Simulation summary

Formula & Functional & Remark & e$_{14}$ [C m⁻²] \\
\hline
half-Heusler LiCdAs & DFT (r2SCAN) & signs depend on the cell's orientation & 0.01 \\